* TlCu₂S₂ in Pnma: DFT-r2SCAN magnetization M 0.0 Bohr magnetons per atom
* CaMgCu₃Zn in P6̄m2: DFT-r2SCAN magnetization M 0.0 Bohr magnetons per atom
* La₃ZnCl₃ in Pm3̄m: r²SCAN+rVV10 magnetization M 0.0 Bohr magnetons per atom
* rhodium oxyhydroxide in R3m: r²SCAN+D4 magnetization M 0.0 Bohr magnetons per atom
* HfSnTe₄ in Pmn2₁: r²SCAN+rVV10 magnetization M 0.0 Bohr magnetons per atom
* LaI₅ in P2₁/m: r²SCAN+rVV10 magnetization M 0.0 Bohr magnetons per atom
* iron tetraphosphide in C2/c: DFT-PBE magnetization M 0.0 Bohr magnetons per atom
* Ca₃B₂N₄ in R3̄: DFT-r2SCAN magnetization M 0.0 Bohr magnetons per atom
* B1 thorium monoarsenide: DFT-r2SCAN magnetization M 0.0 Bohr magnetons per atom
* SrAuSb in P6̄m2: DFT-PBEsol magnetization M 0.0 Bohr magnetons per atom
* GaSe₂ in P2₁: r²SCAN+D4 magnetization M 0.0 Bohr magnetons per atom
* Na₇Ca₅O₄ in R3̄m: DFT-r2SCAN magnetization M 0.0 Bohr magnetons per atom
* LiSnBr3 in P63: r²SCAN+rVV10 magnetization M 0.0 Bohr magnetons per atom
* TlLaCd₂Se₄ in P3̄m1: DFT-r2SCAN magnetization M 0.0 Bohr magnetons per atom
* La₃MgSb₂ in P4̄m2: DFT-r2SCAN magnetization M 0.3 Bohr magnetons per atom
* Zr₅GeSb₃ in P6₃/mcm: DFT-r2SCAN magnetization M 0.0 Bohr magnetons per atom
* Tc₅ZnGa₃Si₆ in P1̄: DFT-r2SCAN magnetization M 0.0 Bohr magnetons per atom
* lutetium oxyselenide in P3̄m1: DFT-HSE06 magnetization M 0.0 Bohr magnetons per atom
* K₃CuSi₄ in Ama2: DFT-r2SCAN magnetization M 0.0 Bohr magnetons per atom
* RbK₃Nb₃SbO₁₂ in R3̄m: PBE0 magnetization M 0.0 Bohr magnetons per atom
* Tl₄V₂O₇·2H₂O in P1̄: r²SCAN+rVV10 magnetization M 0.0 Bohr magnetons per atom
* LiCu2O3 in Pmmn: DFT-r2SCAN magnetization M 0.0 Bohr magnetons per atom
* CuAlSi₂P₄ in Pmn2₁: DFT-r2SCAN magnetization M 0.0 Bohr magnetons per atom
* Na₃CrO₃F₃ in P1: r²SCAN+rVV10 magnetization M 0.0 Bohr magnetons per atom
* Ba₂CaCu₂AuO₇ in Pmmm: r²SCAN+rVV10 magnetization M 0.0 Bohr magnetons per atom
* TlHBr₂ in I4/mcm: r²SCAN+rVV10 magnetization M 0.0 Bohr magnetons per atom
* LiPd₂Ga₂ in P3̄m1: DFT-PBE magnetization M 0.0 Bohr magnetons per atom
* ScZrTcPt in F-43m: DFT-r2SCAN magnetization M 0.0 Bohr magnetons per atom
* LuHCl in P4/nmm: r²SCAN+rVV10 magnetization M 0.0 Bohr magnetons per atom
* Li4La7Sb5O24 in R3: DFT-r2SCAN magnetization M 0.0 Bohr magnetons per atom
* RbZn₂AsTe in I4mm: DFT-HSE06 magnetization M 0.0 Bohr magnetons per atom
* Pb3V2O8 in R-3m: DFT-r2SCAN magnetization M 0.0 Bohr magnetons per atom